Simulation summary

Rh [Fm-3m], (111) cleavage through a layer of substitutional Nb on Rh sites, 4.0 Nb per nm² or 1 per 4 primitive cells of the plane, neutral cell, cut between atomic planes 2.19 Å apart; RPBE on rescaled r2SCAN geometries (remark: not checked against measurements; may be of another magnetic state); change in the rigid work of separation per Nb atom (from the pure crystal's) 0.51 eV; peak traction (in rigid separation, estimated at r2SCAN's peak opening) 30.6 GPa; relative change in the peak traction (from the pure crystal's, estimated at r2SCAN's peak opening) 2.8 %